According to hybrid DFT (HSE06), TlZr2N (P63/mmc) has a density of 9.52 g/cm³ and an energy above competing phases of -31 meV/atom. In the lab, it shows a density of 9.6 g/cm³ (M2AX (211 MAX phase), theoretical density from lattice parameters).